DFT results

MACE-MPA-0 (machine-learned potential) gives GeSc2Se2Te2 [I-4m2] (pressure: 4 GPa) an average volume per atom of 25.0 Å³/atom. DFT (PBE) predicts that Cu2HfZr [Pmma] has an average volume per atom of 17.4 Å³/atom. EAM (force field) predicts that Al10CoMo [R-3] (uniaxial [1-100] strain of -1.5%) has an average volume per atom of 16.3 Å³/atom. r2SCAN meta-GGA gives HPZn2 [P-6m2] (pressure: 2 GPa) (remark: doubtful: the average over energy may be far from the value at the Fermi level itself, and can even change the other way) a density of states within about 0.2 eV of the Fermi energy of 0.032 states/eV per atom.